Calculated properties

r2SCAN meta-GGA gives a copper substitutional on hafnium in HZO (HfZrO4) (P-1) (an ordered alloy) a distance from the Cu atom to its nearest neighbour, O (charge +3) of 1.82 Å, a displacement of the Cu atom from the lattice site (charge +3) of 0.64 Å, a distance from the Cu atom to its nearest neighbour, O (charge +1) of 1.82 Å, a displacement of the Cu atom from the lattice site (charge +1) of 0.76 Å, a distance from the Cu atom to its nearest neighbour, O (charge -3) of 1.92 Å and a displacement of the Cu atom from the lattice site (charge -3) of 0.91 Å. r2SCAN meta-GGA gives an interstitial copper atom in tetragonal BTO (remark: the perfect host is probably unstable at 0 K) a distance from the Cu atom to its nearest neighbour, O (charge +3) of 1.83 Å, a distance from the Cu atom to its nearest neighbour, O (charge +2) of 1.92 Å and a distance from the Cu atom to its nearest neighbour, O (charge +1) of 1.91 Å. r2SCAN meta-GGA predicts that an interstitial copper atom in PZT 50/50 (Pb2ZrTiO6) (R3m) has a distance from the Cu atom to its nearest neighbour, O (charge +3) of 1.85 Å, a distance from the Cu atom to its nearest neighbour, O (charge +2) of 1.96 Å, a distance from the Cu atom to its nearest neighbour, O (charge +1) of 1.95 Å and a distance from the Cu atom to its nearest neighbour, O (charge -1) of 1.92 Å. r2SCAN meta-GGA gives interstitial Cu in HfO2 (Pca21) (remark: this charge state isn't settled) a distance from the Cu atom to its nearest neighbour, O (charge -3) of 2.00 Å. r2SCAN meta-GGA predicts that Cu on Sc's site in cubic Sc2O3 (Ia-3) (on the 8a site with 6 O neighbours at a mean 2.12 Å) has a distance from the Cu atom to its nearest neighbour, O (charge -2) of 2.00 Å and a displacement of the Cu atom from the lattice site (charge -2) of 0.80 Å. HSE06 hybrid DFT predicts that an interstitial copper atom in alpha-tellurium dioxide has a distance from the Cu atom to its nearest neighbour, O (charge +2) of 1.87 Å, a distance from the Cu atom to its nearest neighbour, O (charge +1) of 2.04 Å and a distance from the Cu atom to its nearest neighbour, O (charge -1) of 2.04 Å. HSE06 hybrid DFT predicts that interstitial Cu in cubic Y2O3 (Ia-3) has a distance from the Cu atom to its nearest neighbour, O (charge +3) of 2.08 Å, a distance from the Cu atom to its nearest neighbour, O (charge +2) of 2.07 Å and a distance from the Cu atom to its nearest neighbour, O (charge +1) of 1.92 Å. HSE06 hybrid DFT gives an interstitial copper atom in ferroelectric lithium niobate (R3c) a distance from the Cu atom to its nearest neighbour, O (charge +5) of 1.84 Å. DD-RSH-CAM gives Cu on Zr's site in ZrO2 (Pca21) a distance from the Cu atom to its nearest neighbour, O (charge -2) of 2.00 Å, a displacement of the Cu atom from the lattice site (charge -2) of 0.25 Å, a distance from the Cu atom to its nearest neighbour, O (charge -3) of 2.08 Å and a displacement of the Cu atom from the lattice site (charge -3) of 0.27 Å. r2SCAN meta-GGA gives a copper substitutional on silicon in disilicon dinitride oxide (Si2ON2) (Cmc21) a distance from the Cu atom to its nearest neighbour, O (charge +1) of 1.79 Å, a displacement of the Cu atom from the lattice site (charge +1) of 0.13 Å, a distance from the Cu atom to its nearest neighbour, O (charge -1) of 1.83 Å, a displacement of the Cu atom from the lattice site (charge -1) of 0.18 Å, a distance from the Cu atom to its nearest neighbour, O (charge -2) of 1.85 Å and a displacement of the Cu atom from the lattice site (charge -2) of 0.22 Å. HSE06 hybrid DFT gives a copper substitutional on lithium in ferroelectric lithium tantalate (R3c) a distance from the Cu atom to its nearest neighbour, O (charge 0) of 2.00 Å and a displacement of the Cu atom from the lattice site (charge 0) of 0.56 Å. DD-RSH-CAM gives an interstitial copper atom in beta-gallium(III) oxide (C2/m) a distance from the Cu atom to its nearest neighbour, O (charge +3) of 1.81 Å, a distance from the Cu atom to its nearest neighbour, O (charge +2) of 1.79 Å and a distance from the Cu atom to its nearest neighbour, O (charge +1) of 1.80 Å.